HfPbS3 (space group Pm-3m) / MS2 / m_e* 0.25 m_0
C18H10Cl2O2S2 (space group P-1), at p = 1 GPa / DFT (LDA) (remark: doubtful) / m_e* 5.31 m_0
SnMg4O5 (space group I4) / DFT (r2SCAN) / m_e* 0.71 m_0
Cd2SiGeP3Bi (space group P1) / DFT (PBEsol) / m_e* 0.06 m_0
CTe2 (space group P42/mnm) / hybrid DFT (HSE06) / m_e* 0.57 m_0
HfCuLa3S7 (space group P6_3) / DFT (PBEsol) / m_e* 1.15 m_0
ilmenite-type TiZnO3 (space group R-3), ε = +1% along [0001], all other strain components zero / hybrid DFT (HSE06) / m_e* 2.65 m_0
HgZnS2 (space group P2_1/m) / rev-vdW-DF2 / m_e* 0.16 m_0